r²SCAN predicts that an O4TiV(010) slab [Imm2, no. 44] (film thickness 5.6 Å) has a largest local spin magnetic moment μ_spin of 0.844 Bohr magnetons.

HSE06+D3(BJ) gives a neutral missing H atom (VH) in H2S2Sr [P-3m1, no. 164] (calculated in a cell of 45 atoms) (remark: doubtful: differences from other cells or methods may come from unequal k-meshes, smearings or other settings) a largest local spin magnetic moment μ_spin of 0.786 Bohr magnetons.

r2SCAN+rVV10 gives La4MnOS6 [P63mc] (remark: not the ground state) a largest local spin magnetic moment μ_spin of 4.393 Bohr magnetons.

r²SCAN gives BiInMn2O6 [R3, no. 146] a largest local spin magnetic moment μ_spin of 4.012 Bohr magnetons.

HSE12 predicts that a MnSn2Te4(100) slab [C2/m, no. 12] (film thickness 20.3 Å) has a largest local spin magnetic moment μ_spin of 4.415 Bohr magnetons.

PBEsol predicts that CrIn2MnO6 [P1, no. 1] has a largest local spin magnetic moment μ_spin of 3.413 Bohr magnetons.

GAM predicts that a substitutional Nb impurity at the Te site (NbTe) in potassium trithiotellurite [P2_1/c, no. 14] (1 out of 4) has a largest local spin magnetic moment μ_spin of 0.267 Bohr magnetons.

TM gives HCuOF [P21/c] a largest local spin magnetic moment μ_spin of 0.670 Bohr magnetons.